Calculated properties

Formula & Method & Remark & Result \\
\hline
amorphous HfO2-Al2O3-SiO2-ZrO2 (12.4 mol% Al2O3, 9 mol% SiO2 and 9 mol% ZrO2, balance HfO2) & r2SCAN+rVV10 & a learned potential made the glass & mass per unit volume 7.43 g cm⁻³ \\
amorphous Si0.65Al0.3B0.05O0.63N0.8 & r2SCAN+rVV10 & a learned potential made the glass & density (d) 2.910 g cm⁻³; tensile modulus 186.483 GPa; mean coordination of the cations 4.058; mean bond length 1.745 Å; formation energy -1.881 eV per atom \\
amorphous Al2O3/Ga2O3-doped SnO2 (9.7 mol% Al2O3 and 4.6 mol% Ga2O3) & r2SCAN+rVV10 & a learned potential made the glass & density (d) 6.189 g cm⁻³; tensile modulus 142.970 GPa; mean coordination of the cations 5.683; mean bond length 2.028 Å; formation energy -1.975 eV per atom \\
amorphous S79P13Sb8 & r2SCAN+rVV10 & a learned potential made the glass & mass per unit volume 2.39 g cm⁻³ \\